LaV3O9 (space group P21/m)
functional: HSE06
computed smallest valence-to-conduction band separation at the same k-point: 4.22 eV

Sc11Ga20WO48 (space group F222)
functional: HSE06
computed smallest valence-to-conduction band separation at the same k-point: 1.27 eV

Rb10O3Br4 (space group I4/mmm)
functional: HSE06
computed smallest valence-to-conduction band separation at the same k-point: 1.68 eV

Nd2Zr2O7 (space group Fd-3m)
functional: HSE06
remark: 4f levels left out
computed smallest valence-to-conduction band separation at the same k-point: 5.18 eV
computed band gap including spin-orbit coupling: 5.12 eV